First-principles data

Cu2O doped to 10^18 cm⁻³ with sodium and grown at 865 °C with the anion chemical potential a fraction 1 of the way from the anion-poor to the anion-rich limit was studied in r²SCAN, where its log10 of the compensating charge density in e/cm³ equals 16.01. Within r²SCAN+rVV10, rhenium trioxyfluoride (ReO3F) [#36] is found to have a ΔEf of -1.8 eV/atom. Within r2SCAN meta-GGA, BaLaAl6 [#51] is found to have a net spin moment of 0.0 μ_B/atom. Within r2SCAN meta-GGA, NaAgSc2O4 [#194] is found to have a net spin moment of 0.0 μ_B/atom. 4H-Al3GaN4 with a thickness of 3.3 µm and a doping density of 7 × 10^15 cm^-3 was studied in DFT (PBEsol), where its energy above the parent binary compounds equals 12.8 meV per atom. Cs20K6Si6O25 [#148] (NM calculation) was studied in r2SCAN meta-GGA, where its mass density equals 4.10 g/cm3 and its E_coh equals 4.13 eV/atom. Y5Pd2Cd [#140] was studied in r2SCAN meta-GGA, where its ΔEf equals -0.6 eV/atom. PbInF7 [#4] was studied in r²SCAN+rVV10, where its average volume per atom equals 14 Å³ per atom. Within PBE (216 sites), the NV⁻ center in diamond under (−0.5, −0.5, −0.5)% strain is found to have a zero-field splitting D of 2405 MHz and a ¹³C anisotropic hyperfine parameter b (C1 site) of 26.3 MHz. CsSb4O6I [#191] was studied in r²SCAN+rVV10, where its average volume per atom equals 23 Å³ per atom. Within r²SCAN ΔSCF with a full core hole, the H3C-Si-O-Si(NH)-NH2 dimer structure is found to have a Si 2p CLS (left atom) of 1.28 eV and a right-atom Si 2p core level shift of 1.70 eV. RuAl3 [#194] was studied in r2SCAN meta-GGA, where its average volume per atom equals 15 Å³ per atom.